DFT results

Q: What does DD-RSH-CAM give for F substituting for O in Zn2SnO4 [P4122, No. 91] (on the 8d site with 3 Zn + 1 Sn neighbours at a mean 2.04 Å)?
A: The distance from the F atom to its nearest neighbour, Sn (charge +1) is 2.11 Å and the displacement of the F atom from the lattice site (charge +1) is 0.12 Å.